First-principles data

PBEsol+U+V predicts that ordered MnSe0.5S0.5 (R-3m) (element: Mn) has a mean U by linear response of 5.72 eV, a mean V to the ligands by linear response of 0.29 eV and a d share of the valence-band top by PBEsol+U+V of 10 %.

PBEsol+U+V gives Cu2InCrS4 (Cm) (element: Cr) a mean U by linear response of 6.86 eV, a mean V to the ligands by linear response of 0.44 eV and a d share of the valence-band top by PBEsol+U+V of 40 %.

PBEsol+U+V gives LiMnAs (P4/nmm) (element: Mn) a mean U by linear response of 5.52 eV, a mean V to the ligands by linear response of 0.29 eV and a d share of the valence-band top by PBEsol+U+V of 25 %.